First-principles data

ScCu5 [F-43m]
functional: LDA
formation energy from the elements: -0.17 eV per atom

Bi2ScAlO6 [R3]
functional: SevenNet-0 (machine-learned potential)
formation energy from the elements: -2.26 eV per atom

Mg2InN [R-3m]
functional: optB88-vdW
remark: doubtful: it includes the strain energy of another functional's geometry
formation energy from the elements: -0.68 eV per atom

Nb2ZrVB3 [Cm]
functional: PET-OMAD-S (machine-learned potential)
formation energy from the elements: -0.39 eV per atom

VNi [P4/nmm]
functional: r2SCAN+rVV10
formation energy from the elements: -0.17 eV per atom

Al6N5P [R3]
functional: PBEsol+D3
remark: doubtful: it includes the strain energy of another functional's geometry
formation energy from the elements: -1.34 eV per atom

L12 TaRh3
functional: PBEsol
formation energy from the elements: -0.62 eV per atom

Ni2Pt2TiSi3 [P2]
functional: LDA
remark: doubtful: it includes the strain energy of another functional's geometry
formation energy from the elements: -0.55 eV per atom

Ti4Ir4SiGe3 [Pm]
functional: r²SCAN
formation energy from the elements: -0.85 eV per atom

chalcopyrite CdSnSb2
functional: MACE-MPA-0 (machine-learned potential)
formation energy from the elements: -0.04 eV per atom

TaMoN [P4/nmm]
functional: PBEsol
formation energy from the elements: -0.90 eV per atom

BiNO4 [Aem2]
functional: r2SCAN+D3(BJ)
formation energy from the elements: -0.74 eV per atom

WMoSSe3 [P21/m], sheet, 1L
functional: TM
remark: doubtful: it includes the strain energy of another functional's geometry
formation energy from the elements: -0.71 eV per atom

Pt2Co5Cu [Cmmm]
functional: MACE-MPA-0 (machine-learned potential)
formation energy from the elements: -0.03 eV per atom

Mg2HgZnSe2S2 [C2]
functional: SCAN+rVV10
formation energy from the elements: -1.03 eV per atom

Cd2Zn8Se7STe2 [C2]
functional: SevenNet-l3i5 (machine-learned potential)
formation energy from the elements: -0.64 eV per atom